tetragonal NiAu (P4/nmm, tetragonal) | r2SCAN meta-GGA | nearest neighbours (Ni–Ni): 2.39 Å | nearest neighbours (Ni–Au): 2.68 Å
rhombohedral Ra$_{4}$CaS$_{5}$ (R$\bar{3}$m, rhombohedral) | r2SCAN+rVV10 | energy of formation: -2.3 eV per atom